Computed values

## rhombohedral Ba3W2O9 (R-3m)
r2SCAN results
avg. Bader charge (Ba): 1.63 e
avg. Bader charge (W): 3.06 e
avg. Bader charge (O): -1.22 e

## Sb2O3 (Fd-3m)
r2SCAN+rVV10 results
avg. Bader charge (Sb): 1.97 e
avg. Bader charge (O): -1.31 e

## triclinic Na6HfF12 (P-1)
r2SCAN results
avg. Bader charge (Na): 0.91 e
avg. Bader charge (Hf): 2.90 e
avg. Bader charge (F): -0.70 e

## CuNb2Te4 (P3m1)
r2SCAN+rVV10 results
avg. Bader charge (Cu): 0.19 e
avg. Bader charge (Nb): 1.15 e
avg. Bader charge (Te): -0.62 e

## rhombohedral In2Ta2NbS6 (R32)
r2SCAN results
avg. Bader charge (In): 0.65 e
avg. Bader charge (Ta): 1.72 e
avg. Bader charge (Nb): 1.58 e
avg. Bader charge (S): -1.05 e

## monoclinic SrMn3(BO3)4 (C2)
r2SCAN+U results
avg. Bader charge (Sr): 1.66 e
avg. Bader charge (Mn): 1.98 e
avg. Bader charge (B): 2.42 e
avg. Bader charge (O): -1.44 e

## LaPd2Al2 (I4/mmm)
r2SCAN results
avg. Bader charge (La): 1.57 e
avg. Bader charge (Pd): -1.80 e
avg. Bader charge (Al): 1.02 e

## tetragonal ordered Ba0.25Ca0.75Mg (P4/mmm)
r2SCAN results
avg. Bader charge (Ba): 0.83 e
avg. Bader charge (Ca): 1.19 e
avg. Bader charge (Mg): -1.10 e

## monoclinic C6H8MnO4 (C2/c)
r2SCAN+rVV10 results
avg. Bader charge (Mn): 1.58 e
avg. Bader charge (H): 0.03 e
avg. Bader charge (C): 0.57 e
avg. Bader charge (O): -1.30 e

## monoclinic Tl3AgPu2Se6 (C2/m)
r2SCAN+rVV10 results
avg. Bader charge (Tl): 0.55 e
avg. Bader charge (Ag): 0.44 e
avg. Bader charge (Pu): 1.78 e
avg. Bader charge (Se): -0.94 e

## NaLiO (P4/nmm)
r2SCAN results
avg. Bader charge (Na): 0.83 e
avg. Bader charge (Li): 0.86 e
avg. Bader charge (O): -1.69 e

## Ag3Au2Ga3 (Cmcm)
r2SCAN results
avg. Bader charge (Ag): 0.04 e
avg. Bader charge (Au): -0.65 e
avg. Bader charge (Ga): 0.39 e

## triclinic C22H24O8 (P-1)
r2SCAN+rVV10 results
avg. Bader charge (C): 0.33 e
avg. Bader charge (H): 0.10 e
avg. Bader charge (O): -1.20 e

## orthorhombic ScAu4In (Cmmm)
r2SCAN results
avg. Bader charge (Sc): 1.69 e
avg. Bader charge (Au): -0.64 e
avg. Bader charge (In): 0.87 e

## cubic Cu15Ge4 (I-43d)
r2SCAN results
avg. Bader charge (Cu): 0.04 e
avg. Bader charge (Ge): -0.14 e

## orthorhombic Nb2VIr (Ama2)
r2SCAN results
avg. Bader charge (Nb): 0.76 e
avg. Bader charge (V): 0.80 e
avg. Bader charge (Ir): -2.31 e

## monoclinic K2AgU2Se6 (C2/m)
r2SCAN+rVV10 results
avg. Bader charge (K): 0.81 e
avg. Bader charge (Ag): 0.42 e
avg. Bader charge (U): 2.00 e
avg. Bader charge (Se): -1.01 e

## NiRh2Cu (P4mm)
r2SCAN results
avg. Bader charge (Ni): 0.08 e
avg. Bader charge (Rh): -0.09 e
avg. Bader charge (Cu): 0.09 e

## trigonal Pt3AgAu2 (P-3m1)
r2SCAN results
avg. Bader charge (Pt): -0.12 e
avg. Bader charge (Ag): 0.23 e
avg. Bader charge (Au): 0.06 e

## monoclinic La6IrTe5 (C2/m)
r2SCAN+rVV10 results
avg. Bader charge (La): 1.53 e
avg. Bader charge (Ir): -2.43 e
avg. Bader charge (Te): -1.35 e

## rhombohedral Na2PbNp3S8 (R3m)
r2SCAN+rVV10 results
avg. Bader charge (Na): 0.86 e
avg. Bader charge (Pb): 1.12 e
avg. Bader charge (Np): 2.06 e
avg. Bader charge (S): -1.13 e

## tetragonal SrRh4B4 (P42/n)
r2SCAN results
avg. Bader charge (Sr): 1.42 e
avg. Bader charge (Rh): -0.32 e
avg. Bader charge (B): -0.03 e

## SrO (P63/mmc)
r2SCAN results
avg. Bader charge (Sr): 1.52 e
avg. Bader charge (O): -1.52 e

## orthorhombic ZrFeZn2 (Cmcm)
r2SCAN results
avg. Bader charge (Zr): 1.43 e
avg. Bader charge (Fe): -0.45 e
avg. Bader charge (Zn): -0.49 e

## C11H13NO4 (P-1)
r2SCAN+rVV10 results
avg. Bader charge (C): 0.44 e
avg. Bader charge (H): 0.10 e
avg. Bader charge (O): -1.19 e
avg. Bader charge (N): -1.37 e

## cubic TiTaCrCo (F-43m)
r2SCAN results
avg. Bader charge (Ti): 1.26 e
avg. Bader charge (Ta): 0.43 e
avg. Bader charge (Cr): -0.51 e
avg. Bader charge (Co): -1.18 e

## Ca2Ni3IrSi4 (P-4m2)
r2SCAN results
avg. Bader charge (Ca): 1.37 e
avg. Bader charge (Ni): -0.67 e
avg. Bader charge (Ir): -1.89 e
avg. Bader charge (Si): 0.29 e

## Sc3ZrO (P4/mmm)
r2SCAN results
avg. Bader charge (Sc): 1.06 e
avg. Bader charge (Zr): -1.60 e
avg. Bader charge (O): -1.57 e

## monoclinic ScHf2TiN4 (P2/m)
r2SCAN results
avg. Bader charge (Sc): 1.77 e
avg. Bader charge (Hf): 2.14 e
avg. Bader charge (Ti): 1.74 e
avg. Bader charge (N): -1.95 e

## monoclinic Sr5Au5Zn2 (C2/m)
r2SCAN results
avg. Bader charge (Sr): 1.38 e
avg. Bader charge (Au): -1.32 e
avg. Bader charge (Zn): -0.15 e

## monoclinic CsAuS3 (C2/c)
r2SCAN+rVV10 results
avg. Bader charge (Cs): 0.84 e
avg. Bader charge (Au): 0.04 e
avg. Bader charge (S): -0.29 e

## tetragonal CaRhP (I41md)
r2SCAN results
avg. Bader charge (Ca): 1.43 e
avg. Bader charge (Rh): -0.69 e
avg. Bader charge (P): -0.74 e